tetragonal La$_{2}$PS (P4/mmm, tetragonal) by r2SCAN+rVV10 => volume-normalized absorption cross section of a small nanosphere in water (400–700 nm) 11 μm²/μm³, volume-normalized absorption cross section of a small nanosphere in water (700–1350 nm) 23 μm²/μm³
monoclinic PdAuSe$_{4}$ (P2/m, monoclinic) by DFT-r2SCAN => interband contribution to ε$_{2}$ at 0.5 eV 37, interband contribution to ε$_{2}$ at 0.75 eV 20, interband contribution to ε$_{2}$ at 1 eV 22, interband contribution to ε$_{2}$ at 1.25 eV 13, interband contribution to ε$_{2}$ at 1.5 eV 12, interband contribution to ε$_{2}$ at 2 eV 14
orthorhombic TlBa$_{2}$InO$_{5}$ (Ima2, orthorhombic) by DFT-r2SCAN => r2SCAN-calculated gap in the absence of spin-orbit effects 0.67 eV
Fr3PaTe4 (Cmmm) by r2SCAN+rVV10 => barycentre of the filled part of the Te 5p band referenced to the valence band edge E$_{v}$ -1.45 eV